HfCo2Ga5 in #139
functional: r²SCAN
Fermi-level DOS projected onto Hf 5d orbitals (per eV per Hf atom): 0.54
Fermi-level DOS projected onto Co 3d orbitals (per eV per Co atom): 0.70
Fermi-level DOS projected onto Ga 4s orbitals (per eV per Ga atom): 0.022
Fermi-level DOS projected onto Ga 4p orbitals (per eV per Ga atom): 0.13

Sr2CaScSe4 in P2/m
functional: r²SCAN+rVV10
Fermi-level DOS projected onto Sr 4d orbitals (per eV per Sr atom): 0.29
Fermi-level DOS projected onto Ca 3d orbitals (per eV per Ca atom): 0.18
Fermi-level DOS projected onto Sc 3d orbitals (per eV per Sc atom): 1.49
Fermi-level DOS projected onto Se 4p orbitals (per eV per Se atom): 0.035

Y3Co4Ga2 in #12
functional: r²SCAN
Fermi-level DOS projected onto Y 4d orbitals (per eV per Y atom): 0.61
Fermi-level DOS projected onto Co 3d orbitals (per eV per Co atom): 0.51
Fermi-level DOS projected onto Ga 4s orbitals (per eV per Ga atom): 0.021
Fermi-level DOS projected onto Ga 4p orbitals (per eV per Ga atom): 0.27

Ba2Ir2In in #71
functional: r²SCAN
Fermi-level DOS projected onto Ba 5d orbitals (per eV per Ba atom): 0.30
Fermi-level DOS projected onto Ir 5d orbitals (per eV per Ir atom): 0.45
Fermi-level DOS projected onto In 5s orbitals (per eV per In atom): 0.019
Fermi-level DOS projected onto In 5p orbitals (per eV per In atom): 0.43

W3Mo5 in #25
functional: r²SCAN
Fermi-level DOS projected onto W 5d orbitals (per eV per W atom): 0.37
Fermi-level DOS projected onto Mo 4d orbitals (per eV per Mo atom): 0.48

Ba12Pt5Ag in #12
functional: r²SCAN+rVV10
Fermi-level DOS projected onto Ba 5d orbitals (per eV per Ba atom): 0.55
Fermi-level DOS projected onto Pt 5d orbitals (per eV per Pt atom): 0.036
Fermi-level DOS projected onto Ag 4d orbitals (per eV per Ag atom): 0.010

RbKHgZnAs2 in #156
functional: r²SCAN+rVV10
Fermi-level DOS projected onto Hg 5d orbitals (per eV per Hg atom): 0.011
Fermi-level DOS projected onto Zn 3d orbitals (per eV per Zn atom): 0.00
Fermi-level DOS projected onto As 4s orbitals (per eV per As atom): 0.004
Fermi-level DOS projected onto As 4p orbitals (per eV per As atom): 0.042

La5Zn4In in P4/mmm
functional: r²SCAN
Fermi-level DOS projected onto La 5d orbitals (per eV per La atom): 1.24
Fermi-level DOS projected onto La 4f orbitals (per eV per La atom): 0.13
Fermi-level DOS projected onto Zn 3d orbitals (per eV per Zn atom): 0.017
Fermi-level DOS projected onto In 5s orbitals (per eV per In atom): 0.045
Fermi-level DOS projected onto In 5p orbitals (per eV per In atom): 0.54

In3Ga in #63
functional: r²SCAN
Fermi-level DOS projected onto In 5s orbitals (per eV per In atom): 0.14
Fermi-level DOS projected onto In 5p orbitals (per eV per In atom): 0.30
Fermi-level DOS projected onto Ga 4s orbitals (per eV per Ga atom): 0.11
Fermi-level DOS projected onto Ga 4p orbitals (per eV per Ga atom): 0.32

Y2Mn2Cu15 in #166
functional: r²SCAN
Fermi-level DOS projected onto Y 4d orbitals (per eV per Y atom): 0.92
Fermi-level DOS projected onto Mn 3d orbitals (per eV per Mn atom): 0.47
Fermi-level DOS projected onto Cu 3d orbitals (per eV per Cu atom): 0.11

Mg5Zr in P4/mmm
functional: r²SCAN
Fermi-level DOS projected onto Zr 4d orbitals (per eV per Zr atom): 1.24

Ba4MnAs4 in P42/nmc
functional: r²SCAN+rVV10
Fermi-level DOS projected onto Ba 5d orbitals (per eV per Ba atom): 0.18
Fermi-level DOS projected onto Mn 3d orbitals (per eV per Mn atom): 0.35
Fermi-level DOS projected onto As 4s orbitals (per eV per As atom): 0.012
Fermi-level DOS projected onto As 4p orbitals (per eV per As atom): 0.48

WMnRuGa in #216
functional: r²SCAN
Fermi-level DOS projected onto W 5d orbitals (per eV per W atom): 0.18
Fermi-level DOS projected onto Mn 3d orbitals (per eV per Mn atom): 0.22
Fermi-level DOS projected onto Ru 4d orbitals (per eV per Ru atom): 0.096
Fermi-level DOS projected onto Ga 4s orbitals (per eV per Ga atom): 0.001
Fermi-level DOS projected onto Ga 4p orbitals (per eV per Ga atom): 0.021

Sc2Ge5 in #59
functional: r²SCAN
Fermi-level DOS projected onto Sc 3d orbitals (per eV per Sc atom): 0.52
Fermi-level DOS projected onto Ge 4s orbitals (per eV per Ge atom): 0.031
Fermi-level DOS projected onto Ge 4p orbitals (per eV per Ge atom): 0.26

Ag2NiV2Te6 in #2
functional: r²SCAN+rVV10
Fermi-level DOS projected onto Ag 4d orbitals (per eV per Ag atom): 0.011
Fermi-level DOS projected onto Ni 3d orbitals (per eV per Ni atom): 0.093
Fermi-level DOS projected onto V 3d orbitals (per eV per V atom): 0.46
Fermi-level DOS projected onto Te 5s orbitals (per eV per Te atom): 0.005
Fermi-level DOS projected onto Te 5p orbitals (per eV per Te atom): 0.19

Sn5PSe4 in #139
functional: r²SCAN+rVV10
Fermi-level DOS projected onto Sn 5s orbitals (per eV per Sn atom): 0.13
Fermi-level DOS projected onto Sn 5p orbitals (per eV per Sn atom): 0.14
Fermi-level DOS projected onto P 3p orbitals (per eV per P atom): 0.52
Fermi-level DOS projected onto Se 4p orbitals (per eV per Se atom): 0.17